SiHN(C(CH3)(NCH3))(CH3) adsorbed on Sc/Si-terminated ScSi(010) (axes c < a < b) by rev-vdW-DF2 (remark: this method missed its lab check; the program warned about an electronic state) -> formation energy relative to CH$_4$(g), NH$_3$(g), SiH$_4$(g) and H$_2$(g) 2.25 eV
interstitial Cl in amorphous In-Ga-Zn oxide (In:Ga:Zn = 1:3:6), at a site where it rests at charge -1 as a chloride ion, with Cl bonded to In at 2.46 Å, Zn at 2.50 Å, Zn at 2.53 Å, Zn at 2.73 Å, Fermi level at the conduction band minimum, against ½Cl2 by HSE06 (relaxed in HSE06) (remark: a learned potential made the glass; not checked against measurements; one site in one model) -> E$_{form}$, charge state -1 -1.41 eV
atomic Si adsorbed on Co(0001) by RPBE//rev-vdW-DF2 (remark: the same calculation in rev-vdW-DF2 missed its lab check) -> formation energy w.r.t. SiH$_4$(g) + H$_2$(g) -0.11 eV
interstitial H in amorphous In-Zn oxide (In:Zn = 1:1), mean over sites, Fermi level at the conduction band minimum, against ½H2 by HISS (remark: a learned potential made the glass; not checked against measurements) -> E$_{form}$, charge state +1 -0.73 eV
O* on Mo(110) with 12.5 pre-adsorbed CO* per nm², cell cross-section 1.12 nm^2 by RPBE//rev-vdW-DF2 (remark: the same calculation in rev-vdW-DF2 missed its lab check on clean surfaces) -> formation energy w.r.t. H$_2$O(g) + H$_2$(g) -0.04 eV, change in E$_{ads}$ with respect to the pristine surface (positive = less strongly bound) 1.36 eV
F occupying the oxygen site in a-In$_2$O$_3$, O site with original O–In bond lengths of 2.12, 2.12, 2.18 and 2.25 Å, E$_F$ at the CBM, referenced to ½F$_2$ and ½O$_2$ by r2SCAN (remark: a learned potential made the glass; not checked against measurements; one site in one model; the ion has left its site, so it's more like an interstitial near a neutral vacancy; in a larger cell the conduction band may take its electrons) -> E$_{form}$, charge state -1 1.68 eV
SiCH2CHCH2 adsorbate on Si-terminated RhSi(011) with the MnP structure (lattice axes b < a < c) by rev-vdW-DF2 (remark: this method missed its lab check) -> formation energy E$_f$ with respect to gaseous CH$_4$, SiH$_4$ and H$_2$ 1.59 eV
O adsorbed on the Ru(0001) surface with 1.3 preadsorbed EtCp ligands per nm², cell cross-section 1.59 nm^2 by rev-vdW-DF2 (remark: this method missed its lab check on clean surfaces) -> formation energy w.r.t. H$_2$O(g) + H$_2$(g) -0.68 eV